Calculated properties

Task: estimate the DFT (r2SCAN) result for a Zn atom (neighbours O at 1.93, 1.98 and 2.02 Å; H at 1.66 Å; nearest metal Ga at 2.89 Å; 1.66 Å from the defect) at interstitial H (charge -1; as H on metal; nearest metals Zn at 1.7 Å, Zn at 1.7 Å, Ga at 2.2 Å, In at 2.8 Å and In at 3.0 Å) in InGaZnO₄ with an amorphous structure (remark: such values missed their lab check; a learned potential made the glass; usually not the lowest form at this charge).
Answer: C_Q(⁶⁷Zn) 15.9 MHz and electric field gradient asymmetry parameter 0.53

Q: What does LAK on r2SCAN geometries give for a Zn atom (bonded to 4 O; 3.99 Å from the defect) at an O vacancy holding one H (charge +1; as H on metal; the missing O was bonded to 2 Ga and 1 Zn; nearest metals Ga at 1.7 Å, Zn at 1.8 Å, Ga at 3.0 Å, Zn at 3.5 Å and Zn at 3.5 Å) in amorphous Ga-Zn oxide (Ga:Zn = 1:5) (remark: such values missed their lab check; a learned potential made the glass; includes a lasting rearrangement of the glass)?
A: The C_Q(⁶⁷Zn) is 16.6 MHz.

Task: estimate the HSE06 on r2SCAN geometries result for a Zn atom (bonded to 5 O at 2.04 to 2.46 Å) in amorphous In-Zn mixed oxide with a molar In-to-Zn ratio of 5:1 (defect-free quenched configuration #2) (remark: such values missed their lab check; a learned potential made the glass).
Answer: C_Q(⁶⁷Zn) 19.6 MHz

Task: estimate the LAK on r2SCAN geometries result for a Zn atom (bonded to 4 O; 3.69 Å from the defect) at interstitial H (charge -1; as H on metal; nearest metals In at 1.9 Å, In at 2.0 Å, Zn at 3.1 Å, Zn at 3.3 Å and Zn at 3.5 Å) in a-In–Ga–Zn–O with cation ratio In:Ga:Zn = 2:1:2 (remark: such values missed their lab check; a learned potential made the glass; usually not the lowest form at this charge; includes a lasting rearrangement of the glass).
Answer: C_Q(⁶⁷Zn) 35.0 MHz

Task: estimate the LAK on r2SCAN geometries result for a Zn atom (bonded to 4 O; 2.91 Å from the defect) at interstitial H (charge +1; as a hydroxyl; nearest metals In at 2.6 Å, Zn at 2.7 Å, In at 2.7 Å, Ga at 2.7 Å and In at 2.8 Å) in a-In–Ga–Zn–O with cation ratio In:Ga:Zn = 3:1:1 (remark: such values missed their lab check; a learned potential made the glass; the sign means little, as η is near 1).
Answer: C_Q(⁶⁷Zn) 16.0 MHz

Q: What does LAK on r2SCAN geometries give for a Zn atom (bonded to 4 O at 1.99 to 2.05 Å) in a-In–Ga–Zn–O with cation ratio In:Ga:Zn = 2:2:1 (defect-free quenched configuration #7) (remark: such values missed their lab check; a learned potential made the glass)?
A: The C_Q(⁶⁷Zn) is 13.2 MHz.

Task: estimate the HSE06 on r2SCAN geometries result for a Zn atom (bonded to 4 O and 1 H; to 4 O without the defect; 1.76 Å from the defect) at interstitial H (charge -1; as H on metal; nearest metals Zn at 1.7 Å, Zn at 1.8 Å, Ga at 2.5 Å, Zn at 3.1 Å and Ga at 3.3 Å) in amorphous Ga-Zn mixed oxide with a molar Ga-to-Zn ratio of 1:1 (remark: such values missed their lab check; a learned potential made the glass; usually not the lowest form at this charge).
Answer: C_Q(⁶⁷Zn) 14.8 MHz

Q: What does LAK on r2SCAN geometries give for a Zn atom (bonded to 4 O; 1.97 Å from the defect) at an O vacancy (charge +2; the missing O was bonded to 1 In, 1 Ga and 2 Zn; nearest metals Zn at 2.0 Å, Zn at 2.3 Å, In at 2.6 Å, Ga at 2.6 Å and In at 3.3 Å) in a-In–Ga–Zn–O with cation ratio In:Ga:Zn = 3:1:2 (remark: such values missed their lab check; a learned potential made the glass)?
A: The C_Q(⁶⁷Zn) is 15.2 MHz.

Q: What does DFT (r2SCAN) give for a Zn atom (bonded to 5 O; 3.98 Å from the defect) at interstitial H (charge -1; as H on metal; nearest metals In at 1.7 Å, In at 2.0 Å, Ga at 2.6 Å, Ga at 2.7 Å and Ga at 3.5 Å) in amorphous In-Ga-Zn oxide (In:Ga:Zn = 3:2:1) (remark: such values missed their lab check; a learned potential made the glass; usually not the lowest form at this charge; the sign means little, as η is near 1)?
A: The C_Q(⁶⁷Zn) is 28.2 MHz and the electric field gradient asymmetry parameter is 0.99.

Task: estimate the HSE06 on r2SCAN geometries result for a Zn atom (with a share of the trapped electrons; neighbours O at 1.90, 1.95 and 2.03 Å; nearest metal Zn at 2.58 Å; 2.61 Å from the defect) at an O vacancy holding one H (charge -1; as H on metal; the missing O was bonded to 2 Ga and 2 Zn; nearest metals Ga at 1.8 Å, Ga at 2.2 Å, Zn at 2.4 Å, Zn at 2.6 Å and Zn at 2.9 Å) in a-In–Ga–Zn–O with cation ratio In:Ga:Zn = 1:3:6 (remark: such values missed their lab check; a learned potential made the glass; metals trap two of the electrons, and in HSE06 such forms are almost never as stable as charge +1).
Answer: C_Q(⁶⁷Zn) 25.0 MHz and electric field gradient asymmetry parameter 0.43

Q: What does LAK on r2SCAN geometries give for a Zn atom (bonded to 4 O at 1.89 to 2.00 Å) in amorphous In-Ga-Zn oxide (In:Ga:Zn = 1:1:2) (defect-free, quenched sample 3) (remark: such values missed their lab check; a learned potential made the glass; the sign means little, as η is near 1)?
A: The C_Q(⁶⁷Zn) is 15.1 MHz.

Q: What does LAK on r2SCAN geometries give for a Zn atom (bonded to 4 O; 2.71 Å from the defect) at interstitial H (charge +1; as a hydroxyl; nearest metals In at 2.4 Å, In at 2.6 Å, In at 2.7 Å, Zn at 2.7 Å and In at 3.1 Å) in a-In–Ga–Zn–O with cation ratio In:Ga:Zn = 4:1:1 (remark: such values missed their lab check; a learned potential made the glass)?
A: The C_Q(⁶⁷Zn) is -15.3 MHz.

Q: What does HSE06 on r2SCAN geometries give for a Zn atom (bonded to 4 O at 1.93 to 2.08 Å) in amorphous In-Zn mixed oxide with a molar In-to-Zn ratio of 1:1 (defect-free quenched configuration #2) (remark: such values missed their lab check; a learned potential made the glass)?
A: The C_Q(⁶⁷Zn) is -16.4 MHz.

Q: What does LAK on r2SCAN geometries give for a Zn atom (bonded to 5 O; 3.94 Å from the defect) at an O vacancy holding one H (charge +1; as H on metal; the missing O was bonded to 1 In and 3 Zn; nearest metals Zn at 1.9 Å, In at 2.1 Å, Zn at 2.3 Å, Zn at 2.8 Å and Zn at 3.2 Å) in amorphous In-Zn mixed oxide with a molar In-to-Zn ratio of 1:3 (remark: such values missed their lab check; a learned potential made the glass)?
A: The C_Q(⁶⁷Zn) is 16.0 MHz.

Task: estimate the LAK on r2SCAN geometries result for a Zn atom (bonded to 4 O; 2.51 Å from the defect) at an O vacancy holding two H (charge 0; as two H on metals; the missing O was bonded to 3 In; nearest metals In at 2.0 Å, In at 2.3 Å, In at 2.8 Å, Zn at 3.5 Å and Zn at 3.6 Å) in amorphous In-Zn mixed oxide with a molar In-to-Zn ratio of 1:5 (remark: such values missed their lab check; a learned potential made the glass).
Answer: C_Q(⁶⁷Zn) 15.7 MHz

Q: What does LAK on r2SCAN geometries give for a Zn atom (bonded to 3 O; to 4 O without the defect; 2.65 Å from the defect) at an O vacancy (charge 0; the missing O was bonded to 2 Ga and 1 Zn; nearest metals Ga at 1.5 Å, Ga at 1.8 Å, Zn at 2.7 Å, Ga at 3.4 Å and Zn at 3.5 Å) in a-In–Ga–Zn–O with cation ratio In:Ga:Zn = 1:3:2 (remark: such values missed their lab check; a learned potential made the glass)?
A: The C_Q(⁶⁷Zn) is 53.7 MHz.

Q: What does HSE06 on r2SCAN geometries give for a Zn atom (bonded to 4 O; to 5 O without the defect; 3.11 Å from the defect) at interstitial H (charge -1; as H on metal; nearest metals Zn at 1.7 Å, In at 1.8 Å, Zn at 2.6 Å, Zn at 3.1 Å and Ga at 3.2 Å) in a-In–Ga–Zn–O with cation ratio In:Ga:Zn = 5:1:3 (remark: such values missed their lab check; a learned potential made the glass; usually not the lowest form at this charge)?
A: The C_Q(⁶⁷Zn) is -19.3 MHz.

Task: estimate the HSE06 on r2SCAN geometries result for a Zn atom (bonded to 4 O; 2.50 Å from the defect) at interstitial H (charge -1; as a hydroxyl; nearest metals Zn at 2.3 Å, Zn at 2.3 Å, Zn at 2.5 Å, In at 2.6 Å and Ga at 2.7 Å) in a-In–Ga–Zn–O with cation ratio In:Ga:Zn = 5:1:6 (remark: such values missed their lab check; a learned potential made the glass; it may ionize in a larger cell; metals trap two of the electrons, and in HSE06 such forms are almost never as stable as charge +1; includes a lasting rearrangement of the glass).
Answer: C_Q(⁶⁷Zn) -22.8 MHz

Task: estimate the HSE06 on r2SCAN geometries result for a Zn atom (bonded to 5 O; 2.59 Å from the defect) at interstitial H (charge +1; as a hydroxyl; nearest metals Zn at 2.4 Å, In at 2.6 Å, Zn at 2.6 Å, Ga at 2.7 Å and In at 2.8 Å) in a-In–Ga–Zn–O with cation ratio In:Ga:Zn = 2:1:1 (remark: such values missed their lab check; a learned potential made the glass; includes a lasting rearrangement of the glass).
Answer: C_Q(⁶⁷Zn) 7.8 MHz

Q: What does HSE06 on r2SCAN geometries give for a Zn atom (bonded to 4 O; 3.93 Å from the defect) at interstitial H (charge -1; as H on metal; nearest metals Ga at 1.6 Å, Zn at 2.6 Å, Zn at 2.9 Å, Zn at 3.0 Å and Zn at 3.0 Å) in a-In–Ga–Zn–O with cation ratio In:Ga:Zn = 1:1:4 (remark: such values missed their lab check; a learned potential made the glass; usually not the lowest form at this charge)?
A: The C_Q(⁶⁷Zn) is 20.6 MHz.

Task: estimate the LAK on r2SCAN geometries result for a Zn atom (bonded to 4 O; 2.90 Å from the defect) at interstitial H (charge +1; as a hydroxyl; nearest metals In at 2.6 Å, In at 2.7 Å, Zn at 2.9 Å, In at 3.2 Å and In at 3.3 Å) in a-In–Ga–Zn–O with cation ratio In:Ga:Zn = 4:2:3 (remark: such values missed their lab check; a learned potential made the glass).
Answer: C_Q(⁶⁷Zn) 37.9 MHz

Q: What does HSE06 on r2SCAN geometries give for a Zn atom (bonded to 5 O; to 4 O without the defect; 2.86 Å from the defect) at interstitial H (charge -1; as a hydroxyl; nearest metals Zn at 2.6 Å, In at 2.7 Å, In at 2.8 Å, Zn at 2.9 Å and In at 3.1 Å) in amorphous In-Zn oxide (In:Zn = 2:1) (remark: such values missed their lab check; a learned potential made the glass; it may ionize in a larger cell; metals trap two of the electrons, and in HSE06 such forms are almost never as stable as charge +1)?
A: The C_Q(⁶⁷Zn) is 15.4 MHz.

Task: estimate the DFT (r2SCAN) result for a Zn atom (bonded to 4 O; 2.27 Å from the defect) at an O vacancy (charge +2; the missing O was bonded to 1 In, 2 Ga and 1 Zn; nearest metals Ga at 1.9 Å, Ga at 2.2 Å, Zn at 2.3 Å, In at 2.7 Å and Ga at 3.0 Å) in amorphous In-Ga-Zn oxide (In:Ga:Zn = 2:3:1) (remark: such values missed their lab check; a learned potential made the glass).
Answer: C_Q(⁶⁷Zn) -31.1 MHz and electric field gradient asymmetry parameter 0.27